When Mg diffusion along the symmetrical [11̄0] tilt boundary (Σ = 3, (111) boundary plane) in face-centred cubic Cu is calculated with PBEsol (remark: the same calculation in r2SCAN missed its lab check), the substitutional Mg energy relative to the most stable Mg site there is 0.00 eV and the excess energy of the Mg_Cu–V_Cu defect complex over the most favorable Mg state there is 1.08 eV.